First-principles data

compound, system, theory, remark, "log10 of the site-normalised net rate (s⁻¹) at 150 °C, parallel reactions not considered", "log10 of the site-normalised net rate (s⁻¹) at 250 °C, parallel reactions not considered", "log10 of the site-normalised net rate (s⁻¹) at 350 °C, parallel reactions not considered", "log10 of the site-normalised net rate (s⁻¹) at 450 °C, parallel reactions not considered"
amorphous HfO2 with 6.7 OH/nm², "reaction C2H3O2* + H2O → AcOH + OH* at a full inhibitor layer of acetic acid (bound by AcOH + OH* → C2H3O2* + H2O; 6.7 per nm²), surface cell area 1.19 nm², p = 10 Pa", transition-state theory on optB88-vdW//r2SCAN+rVV10, r2SCAN+rVV10 missed its lab check on layers' densities and losses; a lower path may exist; an unconfirmed saddle; one patch of a glass that a learned potential made; the loss may only thin the layer; the top comes before the co-reactant splits; with estimated vibrations, -5.6, -3.6, -2.3, -1.5